First-principles data

One Ne atom in PSG with a cation fraction P/(P + Si) of 1/9 (model Si₃₂P₄O₇₄) (lowest-energy site in one cell, centered 3.08 Å from the nearest atom of the pristine glass, shortest contact Ne–O 3.09 Å) was studied in rev-vdW-DF2 on r2SCAN+rVV10 geometries (remark: not checked against measurements; the glass is a bond-switching model), where its incorporation energy E_inc (free-gas reference, negative means bound) equals -0.11 eV. A Ta atom occupying an Al lattice site (Ta(Al)) in tetragonal CuAl₂ (I4/mcm, No. 140) (rich conditions defined by equilibrium with the elemental solids or by vacancy formation energies falling to zero, other intermetallic or compound phases disregarded) was studied in optB86b-vdW on r2SCAN geometries (remark: not checked against measurements), where its heat of solution of bulk tantalum at the Cu-rich limit equals 0.31 eV and its heat of solution of bulk tantalum at the Al-rich limit equals 0.55 eV. A Sn atom occupying a N lattice site (Sn(N)) in cubic ZrN (Fm3̄m, No. 225) was studied in RPBE on r2SCAN geometries (remark: not checked against measurements), where its heat of solution of tin (references: bulk Sn, N₂) equals 9.26 eV. Within DFT (r2SCAN), interstitially incorporated Mo in amorphous TaC (inserted into the largest voids, then relaxed, average over sites) (remark: not checked against measurements; a learned potential made the glass; the glass settled further at some sites) is found to have a solution energy relative to bulk Mo of -0.38 eV. a single Al atom inserted into an amorphous SiCN:H network with 39 at.% H (charge state q = +1, electron chemical potential at midgap, average over the cells' most stable sites) was studied in DFT (r2SCAN) (remark: not checked against measurements; the glass is a bond-switching model; the glass settled further in some cells), where its solution energy relative to bulk Al equals 0.33 eV and its dissolution energy with respect to a free Al atom equals -3.26 eV. Within DFT (r2SCAN), interstitially incorporated Al in amorphous Ta₅₀Si₂₀N₃₀ (inserted into the largest voids, then relaxed, average over sites) (remark: not checked against measurements; a learned potential made the glass) is found to have a solution energy relative to bulk Al of 0.56 eV. Within PBE0-D3(BJ) on r2SCAN+rVV10 geometries, one Cl2 molecule in organosilicate glass (SiCOH) with two methyl groups to three Si (modelled as Si27C18O45H54) (at one cell's lowest site, centred 2.29 Å from the nearest atom of the undisturbed glass, closest contact Cl to O 2.71 Å) (remark: not checked against measurements; the glass is a bond-switching model; for the intact gas, which may also react with the glass) is found to have an incorporation energy E_inc (free-gas reference, negative means bound) of -0.41 eV. One N2 molecule in amorphous SiOCN with 11% H (modelled as Si40O40N18C10H14) (at one cell's lowest site, centred 3.18 Å from the nearest atom of the undisturbed glass, closest contact N to H 2.84 Å) was studied in PBE0-D3(BJ) on r2SCAN+rVV10 geometries (remark: not checked against measurements; the glass is a bond-switching model; for the intact gas, which may also react with the glass), where its incorporation energy E_inc (free-gas reference, negative means bound) equals -0.34 eV. N trapped at a vacancy of Ti in tetragonal TiAl (P4/mmm, No. 123) (N coordination: 2 Al + 3 Ti, vacancy E_f included, N ref.: NH₃ with H₂ evolved, Ti ref.: pure element) was studied in RPBE on rescaled r2SCAN geometries (remark: not checked against measurements; run without spin, though r2SCAN would give the crystal moments; a site further from the vacancy may bind it more), where its solution energy E_sol excluding zero-point energy equals 0.93 eV and its ΔE_sol (with r2SCAN ZPE correction) equals 0.51 eV. an extra Al atom in amorphous TiO2 (charge +3, Fermi level at mid-gap, mean over cells' lowest sites) was studied in r2SCAN+rVV10 on r2SCAN geometries (remark: not checked against measurements; a learned potential made the glass), where its solution energy relative to bulk Al equals -6.88 eV and its dissolution energy with respect to a free Al atom equals -10.61 eV. Within PBEsol on r2SCAN geometries, an extra Ir atom in fluorosilicate glass (SiOF) with 7% F (charge +1, Fermi level at mid-gap, mean over cells' lowest sites) (remark: not checked against measurements; the glass is a bond-switching model; this method may prefer other sites) is found to have a solution energy relative to bulk Ir of 6.36 eV and a dissolution energy with respect to a free Ir atom of -2.02 eV. Within HSE06 on r2SCAN geometries, amorphous SiO₂ with one OH group to six Si, containing one interstitial Zn atom (charge state q = +1, electron chemical potential at midgap, average over the cells' most stable sites) (remark: not checked against measurements; the glass is a bond-switching model) is found to have a dissolution energy with respect to a free Zn atom of 0.17 eV. An In atom occupying a Ti lattice site (In(Ti)) in tetragonal TiAl₃ (I4/mmm, No. 139) was studied in DFT (r2SCAN) (remark: not checked against measurements), where its solution energy of In relative to bulk In and bulk Ti equals 3.21 eV. Within DFT (r2SCAN), interstitial Ge in TaSi2 (P6222) (remark: not checked against measurements; it pushes an atom of Si off its site) is found to have a solution energy of Ge relative to bulk Ge of 4.73 eV. The Al interstitial (Alᵢ) in hexagonal NbN (P6̄m2, No. 187) was studied in PBEsol on r2SCAN geometries (remark: not checked against measurements), where its solution energy of Al relative to bulk Al equals 7.83 eV. One H2O molecule in hydrogenated amorphous silicon carbonitride (SiCN:H) with 21% H (modelled as Si46N32C26H28) (at one cell's lowest site, centred 2.14 Å from the nearest atom of the undisturbed glass, closest contact H to N 2.00 Å) was studied in r2SCAN on r2SCAN+rVV10 geometries (remark: not checked against measurements; the glass is a bond-switching model; for the intact gas, which may also react with the glass), where its incorporation energy E_inc (free-gas reference, negative means bound) equals -0.54 eV. Within DD-PBE0 on r2SCAN geometries, an additional Ga atom in phosphosilicate glass (PSG) containing one P atom for every eight Si atoms (charge state q = +2, electron chemical potential at midgap, average over the cells' most stable sites) (remark: not checked against measurements; the glass is a bond-switching model) is found to have a dissolution energy with respect to a free Ga atom of -0.87 eV. Within PBEsol on r2SCAN geometries, an extra Ru atom in amorphous Ru80P20 (relaxed from the largest voids, mean over sites) (remark: not checked against measurements; a learned potential made the glass) is found to have a solution energy relative to bulk Ru of 0.60 eV and a solution energy at the transition state of the lowest-barrier hop (bulk Ru reference) of 2.11 eV. One H2O molecule in amorphous Ta2O5 (at one cell's lowest site, centred 2.45 Å from the nearest atom of the undisturbed glass, closest contact H to O 1.88 Å) was studied in r2SCAN+rVV10 (remark: not checked against measurements; a learned potential made the glass; for the intact gas, which may also react with the glass), where its incorporation energy E_inc (free-gas reference, negative means bound) equals -0.97 eV and its ZPE term in the dissolution energy equals 0.11 eV. an extra Mo atom in amorphous La2O3 (charge +5, Fermi level at mid-gap, mean over cells' lowest sites) was studied in DFT (r2SCAN) (remark: not checked against measurements; a learned potential made the glass; the glass settled further in some cells), where its solution energy relative to bulk Mo equals -0.07 eV and its dissolution energy with respect to a free Mo atom equals -5.69 eV. Within DFT (r2SCAN), F trapped at a vacancy of Ru in RuSi (Pm-3m) (F next to 3 Si and 1 Ru, including the vacancy's formation, F taken from HF with release of H2, removed Ru referred to the pure element) (remark: not checked against measurements) is found to have a solution energy E_sol excluding zero-point energy of 4.43 eV and a ZPE-corrected solution energy of 4.36 eV. Within PBEsol on r2SCAN geometries, an extra Co atom in amorphous GeSe2 (charge +2, Fermi level at mid-gap, mean over cells' lowest sites) (remark: not checked against measurements; a learned potential made the glass; the guest binds to a flaw of the glass in some cells) is found to have a solution energy relative to bulk Co of 1.33 eV and a dissolution energy with respect to a free Co atom of -4.49 eV. Within PBEsol on r2SCAN geometries, an extra Ta atom in amorphous Cu50Ta50 (relaxed from the largest voids, mean over sites) (remark: not checked against measurements; a learned potential made the glass) is found to have a solution energy relative to bulk Ta of 0.89 eV. Within r2SCAN+rVV10 on rescaled r2SCAN geometries, the N interstitial (Nᵢ) in cubic PtAl₂ (Fm3̄m, No. 225) (most stable position, N coordination: 4 Al + 1 Pt, N source: N₂(g)) (remark: not checked against measurements; a lower, broken-up form of the interstitial isn't counted) is found to have a solution energy E_sol excluding zero-point energy of 1.11 eV and a ΔE_sol (with r2SCAN ZPE correction) of 1.11 eV.